First-principles data

formula & symmetry & case & theory & E$_{strained}$ − E$_{unstrained}$ [meV per atom] & uniaxial normal stress (compression negative) [GPa] \\
\hline
MgIn$_{2}$ & #139 & +4.5% uniaxial strain along [110], other dimensions held & MACE-MPA-0 (machine-learned potential) & 5.839 & 1.545 \\